DFT results

Formula  Symmetry  System  Method  Result
HfO2  Pca21  complex formed by a substitutional Ta impurity at the Hf site and the H interstitial  HSE06  pair binding energy for Fermi level at the host's own trapped hole's level (positive means attraction) -0.15 eV; pair binding energy for Fermi level in the middle of the gap (positive means attraction) -0.15 eV; pair binding energy for neutral pair from neutral constituents (positive means attraction) 2.48 eV
monoclinic ZrO2  P21/c  F on O's site next to interstitial H  HSE06  pair binding energy for F_O⁺ + H_i⁺ → (F_O-H_i)²⁺ (positive means attraction) -0.11 eV; pair binding energy for F_O⁺ + H_i⁻ → (F_O-H_i)⁰ (positive means attraction) 0.35 eV